{"formula": "CsCl-type MgAu", "case": "(110) surface plane, 6.9 Å thick", "xc": "DFT-LDA", "surface energy [J/m2]": 1.3}
{"formula": "FeCoB₂", "sg": "Pmn2₁", "xc": "PET-OMat-S (machine-learned potential)", "remark": "without LO-TO splitting", "highest zone-center phonon [cm-1]": 730}
{"formula": "Na3LiBr2Cl2", "sg": "Cmm2", "xc": "r²SCAN+D3(BJ)", "energy of mixing from Na3LiBr4 and Na3LiCl4 in the P-43m structure [meV/atom]": 2.301}
{"formula": "Ge₂TeSe", "sg": "R3m", "case": "(112̄0) surface plane, 10.1 Å thick", "xc": "GGA-PBEsol", "mean distance to the nearest neighbour [Å]": 2.612, "distance between the film's outermost nuclei [Å]": 8.267, "shortest distance between two atoms [Å]": 2.426}
{"formula": "YSc3InN5", "sg": "Imm2", "xc": "GGA-PBEsol", "lattice constant a [Å]": 3.248, "lattice constant b [Å]": 4.596, "lattice constant c [Å]": 16.23, "density [g/cm³]": 5.603, "mean distance to the nearest neighbour [Å]": 2.255, "shortest distance between two atoms [Å]": 2.231}
{"formula": "lanthanum copper oxysulfide", "sg": "P6̄m2", "case": "(112̄0) surface plane, 4.0 Å thick", "xc": "PBE+U+D3", "ionization potential [eV]": 4.0}
{"formula": "Li₂MnCl₄", "sg": "Fmmm", "case": "neutral Li on the Mn site, periodic cell with 28 atoms", "xc": "revPBE", "calculated widest gap near the Fermi level [eV]": 1.892, "calculated gap between filled and empty levels [eV]": 0.000}
{"formula": "RuPt", "sg": "Pmn2₁", "xc": "optB88-vdW", "density of states within about 0.2 eV of the Fermi level [states/eV per atom]": 1.217}
{"formula": "rock-salt lead monotelluride", "case": "neutral Pb interstitial, supercell size: 32 atoms, chemical potential limit: Te-rich", "xc": "MACE-MPA-0 (machine-learned potential)", "formation energy [eV]": 2.4}
{"formula": "La₈O₄Se₇S", "sg": "P1", "xc": "MACE-MPA-0 (machine-learned potential)", "formation energy [eV/atom]": -2.7}
{"formula": "HfTaNbC₃", "sg": "I4mm", "case": "Ti dopant on a Nb site, substituted fraction x = 1/5", "xc": "RPBE", "remark": "doubtful: it includes the strain energy of another functional's geometry", "substitution energy [eV]": -0.6}
{"formula": "CsKH6SnO6", "sg": "R3", "xc": "MACE-MPA-0 (machine-learned potential)", "shear modulus (Hill average) [GPa]": 6.86, "Young's modulus (Hill average) [GPa]": 18.85, "highest zone-centre vibration of the computed cell [cm⁻¹]": 3458, "Poisson's ratio (Hill average)": 0.373, "longitudinal speed of sound in a polycrystal [km/s]": 3.132, "transverse speed of sound in a polycrystal [km/s]": 1.408}
{"formula": "KRbSeBr6", "sg": "I-4m2", "xc": "PET-OMat-S (machine-learned potential)", "energy of mixing from K2SeBr6 and Rb2SeBr6 in the Fm-3m structure [meV/atom]": 0.616}
{"formula": "YInTe2Cl2", "sg": "Pc", "case": "sheet, 1 layer", "xc": "PBE+D3(BJ)", "mean distance to the nearest neighbour [Å]": 2.672, "height between the outermost atoms [Å]": 3.591, "lattice constant a [Å]": 7.722, "lattice constant b [Å]": 7.968}
{"formula": "GeAsSe", "case": "Ga dopant on a Ge site (site 1 of 2) in a sheet, with 25% gallium", "xc": "GGA-PBE", "remark": "doubtful", "work function [eV]": 5.5}
{"formula": "MoPt2-type VPt₂", "case": "(001) surface plane, 8.4 Å thick", "xc": "r²SCAN", "density of states within about 0.2 eV of the Fermi level [states/eV per atom]": 1.246}
{"formula": "Ru₄AsP", "sg": "P4mm", "case": "Ge dopant on an As site, substituted fraction x = 1/4", "xc": "GGA-PBEsol", "density of states within about 0.4 eV of the Fermi level [states/eV per atom]": 1.010}
{"formula": "Al₂SeS", "case": "isolated sheet", "xc": "GGA-PBEsol", "calculated widest gap near the Fermi level [eV]": 1.998, "calculated gap between filled and empty levels [eV]": 1.998}
{"formula": "In2PSb", "sg": "P3m1", "case": "(11-20) surface, 8.7 Å film", "xc": "r²SCAN", "electron affinity [eV]": 3.7}
{"formula": "LiIr₃", "sg": "Imm2", "case": "Pd dopant on an Ir site (next to 8 Ir and 4 Li), with 6.67% palladium", "xc": "GGA-PBEsol", "lattice constant a [Å]": 2.667, "lattice constant b [Å]": 8.678, "lattice constant c [Å]": 4.659, "mean distance from the doped site to its 12 nearest neighbours [Å]": 2.675, "change in volume per atom [%]": 0.054}
{"formula": "Sn₂Si₇C", "sg": "P1", "case": "neutral C on the Sn site (site 1 of 2), periodic cell with 30 atoms", "xc": "GGA-PBEsol", "mean outward shift of the defect site's first shell of neighbours [Å]": -0.533, "largest shift of a host atom [Å]": 0.578}
{"formula": "WSSe", "sg": "P3̄m1", "case": "isolated sheet, thickness 1 layer", "xc": "rSCAN", "remark": "doubtful: it includes the strain energy of another functional's geometry", "formation energy [eV/atom]": -0.7}
{"formula": "3R-niobium(IV) sulfide", "sg": "R3m", "xc": "PBE+D3(BJ)", "lattice constant a [Å]": 3.299, "lattice constant c [Å]": 17.62, "density [g/cm³]": 4.712, "mean distance to the nearest neighbour [Å]": 2.463, "mean spacing of the layers [Å]": 5.872, "measured": "a = 3.33, c = 17.91 Å (rhombohedral), density = 4.4 g/cm³ (rhombohedral, 298 K)"}
{"formula": "ε-Ti2N", "sg": "P42/mnm", "case": "neutral N vacancy, 24-atom cell", "xc": "GGA-PBE", "mean outward shift of the defect site's first shell of neighbours [Å]": 0.028, "largest shift of a host atom [Å]": 0.062}